Simulation summary

## 2H-WS$_2$, pair made of a C-for-S substitution and the S vacancy, 2H polytype, at the measured lattice, charge 0, C3v symmetry
r2SCAN meta-GGA results
average C–W bond length over 3 bonds to the defect C: 1.966 Å
total magnetic moment (spin contribution): 0 Bohr magnetons